isolated neutral C–Zr atom pair, unrestricted formalism, lowest electronic state obtained
functional: scalar-relativistic r²SCAN
expectation value of S² at a separation of 1.5 Å: 0.25

YPdGe [Imm2], r2SCAN structure, axes a < c < b
functional: LAK
⟨v_F⟩: 4.94 ×10⁵ m/s

CHCHCC adsorbate on Al3Ti(110), Al-terminated
functional: rev-vdW-DF2
net adsorbate charge (Bader partitioning of the electron density): -3.19 e
ΔWF on adsorption, 1.4 nm² per adsorbate: -0.17 eV
highest harmonic wavenumber of the adsorbate: 3059 cm-1

a-InGaZnO4 model prepared by cooling at 3 K/ps, O atom (bonded to 2 Ga and 1 Zn; 2.64 Å from the defect) at an O vacancy holding one H (charge -1; as H on metal; the missing O was bonded to 2 In and 1 Ga; nearest metals Ga at 1.5 Å, In at 1.8 Å, In at 2.3 Å, Zn at 3.1 Å and Zn at 3.2 Å)
functional: LAK on r²SCAN geometries
remark: such values missed their lab check; a learned potential made the glass; it may ionize in a larger cell; metals trap two of the electrons, and in HSE06 such forms are almost never as stable as charge +1
¹⁷O quadrupolar coupling constant C_Q: 5.04 MHz

dissociative (e,2e) reaction of gas-phase SbH2I leading to neutral SbH2 and the I⁺ ion
functional: CCSD(T)//ωB97X-D3(BJ)
remark: not checked against measurements
0 K thermochemical threshold energy: 12.28 eV

electron-induced heterolysis VO(NH2) → VO⁺ + NH2⁻ in the gas phase
functional: CCSD(T)//ωB97X-D3(BJ)
remark: not checked against measurements; some of this molecule's thresholds have a large triples correction
0 K thermochemical threshold energy: 9.96 eV

clean (100) surface of MgO, surface Mg atom (bonded to 5 O, and to Cl of the adsorbate; 0.1 Å above the adsorbate-free surface's top heavy atom; one of 4 alike) beside intact adsorbed ZrCl4, coverage 0.71 × 10¹⁴ cm⁻²
functional: PBEsol ΔSCF on r²SCAN+rVV10 geometries
remark: its lab check passed, but had no case like this; a bond of the surface opens
Mg 2p3/2 chemical shift referenced to the substrate's own Mg 2p3/2 line: 0.87 eV

m-HfO2 (111) slab in vacuum (P21/c, 5 cation layers), with 5 adsorbed H2O per face in a 49 Å² surface unit cell
functional: PBEsol on r²SCAN+rVV10 geometries
remark: the same calculation in r2SCAN+rVV10 missed its lab check
surface energy (mean of both faces, relative to the crystal and free H2O at 0 K): -0.54 J/m^2
binding energy per adsorbed H2O relative to the pristine film (negative for favorable binding): -1.176 eV

bcc Mo Σ9 (221)[1-10] symmetrical tilt grain boundary containing N, interstitial segregant, 1.12 atoms/nm² of boundary
functional: r2SCAN
nearest-neighbour N–Mo spacing (minimum): 2.02 angstrom
Bader-analysis charge state of the nitrogen solute (negative = electrons gained): -1.44 e
Δδ_n (normal expansion, relative to clean GB): 0.05 angstrom

bare α-Al2O3(0001), Cl atom (in Cl2HSi; bonded to Si, and to Al of the surface; one of 2 alike) of reacted SiHCl3 (split into Cl2HSi (on Al and O) and Cl (on Al)), coverage 0.73 per nm²
functional: HSE06 ΔSCF on r²SCAN+rVV10 geometries
remark: not checked against measurements; other products may be lower
Cl 2p3/2 core-level shift with respect to Si-bound Cl in gaseous SiHCl3: -0.68 eV

a-Si3N4 with F and NH after structural rearrangement, one impact of a neutral 25 eV Ar atom, incident along the normal, aimed at a point 0.1 Å from the highest Si atom, on a line that passes 0.69 Å from F 0.6 Å above the top and 0.10 Å from Si 0.8 Å below the top, slab at 0 K, depths below the host's highest atom, negative above it
functional: r²SCAN molecular dynamics
remark: one trajectory, not a mean; a learned potential made the glass
depth of the impinging particle after 1.2 fs of simulation time: -3.77 angstrom
depth of the impinging particle after 7.1 fs of simulation time: -3.12 angstrom
depth of the impinging particle after 13.1 fs of simulation time: -2.47 angstrom
depth of the impinging particle after 19.7 fs of simulation time: -1.84 angstrom
depth of the impinging particle after 29.1 fs of simulation time: -1.26 angstrom
depth of the impinging particle after 42.2 fs of simulation time: -0.72 angstrom

clean Si(001)-(2×1) with one subsurface Sn atom just below the reaction site, reaction SiH2Cl2(g) → SiHCl2* + H* (dissociative adsorption) at the two atoms of one dimer (bare Si and bare Si), surface supercell of 2.36 nm²
functional: transition-state theory on r²SCAN+rVV10
remark: this method missed its lab check on barriers
log₁₀ of the first-order rate constant for reaction from the adsorbed state, in s⁻¹, at 800 °C: 11.4
log₁₀ of the first-order rate constant for reaction from the adsorbed state, in s⁻¹, at 1000 °C: 11.5